Simulation summary

atomic P on the Ni-terminated δ-Ni2Si(100) surface (axes b < a < c, 1.9 P atoms/nm², most stable site) was studied in BEEF-vdW on rescaled rev-vdW-DF2 geometries (remark: the same calculation in rev-vdW-DF2 missed its lab check on pure metals; the clean slab may be magnetic), where its adsorption energy (P taken from gaseous PH3 minus 3/2 H2, negative if exothermic) equals -1.30 eV. Within r²SCAN+rVV10, AlMe2Cl adsorbed on diamond(100)-(2×1), with one H on each dimer atom (not dissociated, surface concentration 0.99E14 cm-2) (remark: not checked against measurements) is found to have an adsorption energy (against half a free [AlMe2Cl]2 molecule) of 0.26 eV. Within rev-vdW-DF2//r²SCAN+rVV10, the reaction As2(g) → As2* (adsorption of a growth species) on clean (110)-oriented InP surface (1.47 nm² surface cell) (remark: not checked against measurements) is found to have an adsorption energy (negative if bound) of -1.16 eV. the Cl adatom on the mixed Ni/Si-terminated NiSi(111) surface (axes b < a < c, 1.3 Cl atoms/nm², most stable site) was studied in BEEF-vdW on rescaled rev-vdW-DF2 geometries (remark: the same calculation in rev-vdW-DF2 missed its lab check on pure metals), where its adsorption energy (Cl taken from gaseous HCl minus ½ H2, negative if exothermic) equals -1.52 eV. one CH4 molecule on free-standing monolayer h-BN with a ten-atom hole (two fused rings) whose 8 rim atoms each carry one H (the relaxed defect's two sides differ, and one is called the upper) was studied in HSE06-D3(BJ) on r²SCAN+rVV10 geometries (remark: r2SCAN+rVV10 missed its lab check on the few such cases measured), where its adsorption energy (in its physisorption well on the upper side, negative if bound) equals -0.111 eV and its adsorption energy (in its physisorption well on the way out below, negative if bound) equals -0.116 eV. BH3 on H-terminated Si(111), all top-layer Si dangling bonds capped by H (not dissociated, surface concentration 0.87E14 cm-2) was studied in HSE06-D3//r²SCAN+rVV10 (remark: not checked against measurements), where its adsorption energy (against half a free B2H6 molecule) equals 0.20 eV. Within HSE06-D3//r²SCAN+rVV10, dimethylaluminium chloride adsorbed on adsorbate-free GaAs(110) (not dissociated, surface concentration 0.74E14 cm-2) (remark: the same calculation in r2SCAN+rVV10 missed its lab check) is found to have an adsorption energy (against half a free [AlMe2Cl]2 molecule) of -1.11 eV. Within RPBE//r²SCAN+rVV10, the reaction GaCl(g) → GaCl* (adsorption of a growth species) on clean AlN(10-10) (1.23 nm² cell) (remark: not checked against measurements) is found to have an adsorption energy (negative if bound) of -1.76 eV. Within RPBE-D3//r²SCAN+rVV10, AlMe2Cl adsorbed on amorphous SiO2 with 2.1 OSiMe3 and 2.1 OH per nm² (coverage 0.69 per nm², intact) (remark: not checked against measurements; distant slab atoms move, so it may depend on the cell's size; one small patch, and a learned potential made the glass; the surface is metastable, as it has a lower form) is found to have an adsorption energy (against half a free [AlMe2Cl]2 molecule) of -0.55 eV. AlMe3 adsorbed on a free monolayer of WSe2 (not dissociated, surface concentration 0.66E14 cm-2) was studied in ωB97M-V//r²SCAN+rVV10 (remark: not checked against measurements), where its adsorption energy (against half a free Al2Me6 molecule) equals -0.14 eV. Within HSE06-D3//r²SCAN+rVV10, AlMe3 adsorbed on GaN(0001), with H on three in four of the top Ga atoms (coverage 0.95 per nm², intact) (remark: not checked against measurements; the slab has an unscreened polarization field; a bond of the surface opens) is found to have an adsorption energy (against half a free Al2Me6 molecule) of -1.33 eV. Within BEEF-vdW on rescaled rev-vdW-DF2 geometries, N* on Ir(100) (1.7 N/nm², most stable site) (remark: the same calculation in rev-vdW-DF2 missed its lab check on pure metals; the real surface reconstructs, unlike this one) is found to have an adsorption energy (N taken from gaseous NH3 minus 3/2 H2, negative if exothermic) of 0.88 eV. Within vdW-DF2, trimethylaluminium on clean RuO2(110) (not dissociated, surface concentration 0.85E14 cm-2) (remark: the same calculation in r2SCAN+rVV10 missed its lab check; at best metastable, as a reacted form is lower in r2SCAN+rVV10) is found to have an adsorption energy (against half a free Al2Me6 molecule) of -1.38 eV. AlCl3 adsorbed on hydroxylated wurtzite ZnO(0001), with 5.6 bridging OH per nm² (coverage 0.92 per nm², intact) was studied in rev-vdW-DF2//r²SCAN+rVV10 (remark: not checked against measurements; partly dissociated, with a bond stretched by over 18%; the slab has an unscreened polarization field; at best metastable, as a reacted form is lower in r2SCAN+rVV10; a bond of the surface opens), where its adsorption energy (against half a free Al2Cl6 molecule) equals -2.88 eV. AlMe3 adsorbed on hydroxylated rutile SnO2(110), with 4.7 terminal OH and 4.7 bridging OH per nm² (not dissociated, surface concentration 0.78E14 cm-2) was studied in ωB97M-V//r²SCAN+rVV10 (remark: not checked against measurements; depends on the slab's thickness; at best metastable, as a reacted form is lower in r2SCAN+rVV10), where its adsorption energy (against half a free Al2Me6 molecule) equals -0.83 eV. Within r²SCAN+rVV10 on rescaled rev-vdW-DF2 geometries, N* on Cu(100) (1.7 N/nm², most stable site) (remark: the same calculation in rev-vdW-DF2 missed its lab check on pure metals) is found to have an adsorption energy (N taken from gaseous NH3 minus 3/2 H2, negative if exothermic) of 1.29 eV. atomic F on the Mo(110) surface (1.8 F atoms/nm², most stable site) was studied in rev-vdW-DF2 (remark: this method missed its lab check on pure metals), where its adsorption energy (F taken from gaseous HF minus ½ H2, negative if exothermic) equals -1.35 eV. the O adatom on the mixed Al/Co-terminated CoAl(110) surface (1.5 O/nm², most stable site) was studied in r²SCAN+rVV10 on rescaled rev-vdW-DF2 geometries (remark: the same calculation in rev-vdW-DF2 missed its lab check on pure metals; the slab may have a lower magnetic state), where its adsorption energy (O taken from gaseous H2O minus H2, negative if exothermic) equals -0.90 eV. BH3 adsorbate on a substrate-free MoS2 monolayer (not dissociated, surface concentration 0.72E14 cm-2) was studied in r²SCAN+rVV10 (remark: not checked against measurements), where its adsorption energy (against half a free B2H6 molecule) equals 0.28 eV. AlCl3 adsorbed on bare zinc-blende ZnS(110) (coverage 0.82 per nm², intact) was studied in HSE06-D3//r²SCAN+rVV10 (remark: the same calculation in r2SCAN+rVV10 missed its lab check), where its adsorption energy (against half a free Al2Cl6 molecule) equals -1.51 eV. Within vdW-DF2, AlMe2Cl on the (111) face of bare Al (not dissociated, surface concentration 0.91E14 cm-2) (remark: the same calculation in r2SCAN+rVV10 missed its lab check) is found to have an adsorption energy (against half a free [AlMe2Cl]2 molecule) of -0.07 eV. Within HSE06-D3(BJ) on r²SCAN+rVV10 geometries, one HF molecule on free-standing monolayer 1H-WS2 with two S vacancies, one in each face and as close as they can be (remark: r2SCAN+rVV10 missed its lab check on the few such cases measured; the molecule can also react with the sheet) is found to have an adsorption energy (in its physisorption well, negative if bound) of -0.242 eV. AlMe2Cl adsorbed on hydroxylated β-Ga2O3(010), with 5.8 terminal OH and 5.8 bridging OH per nm² (not dissociated, surface concentration 0.73E14 cm-2) was studied in HSE06-D3//r²SCAN+rVV10 (remark: not checked against measurements), where its adsorption energy (against half a free [AlMe2Cl]2 molecule) equals -1.33 eV. BH3 adsorbed at the fluorinated (0001) face of α-Al2O3, 15.3 bridging F per square nanometre (not dissociated, surface concentration 0.73E14 cm-2) was studied in RPBE-D3//r²SCAN+rVV10 (remark: not checked against measurements), where its adsorption energy (against half a free B2H6 molecule) equals 0.87 eV.